DFT results

COH adsorbed on the Ru(10-11) surface / RPBE//rev-vdW-DF2 (remark: the same calculation in rev-vdW-DF2 missed its lab check) / ΔE_form with CH4, H2O and H2 gases as the energy reference 1.16 eV
SiF3 adsorbed on the Mo(110) surface precovered with 14.3 × 10^14 Si atoms/cm², 1.12 nm² cell / optB88-vdW//rev-vdW-DF2 (remark: the same calculation in rev-vdW-DF2 missed its lab check on clean surfaces) / ΔE_form with HF, SiH4 and H2 gases as the energy reference -4.50 eV / ΔE_ads relative to the clean surface (positive = weaker adsorption) 0.71 eV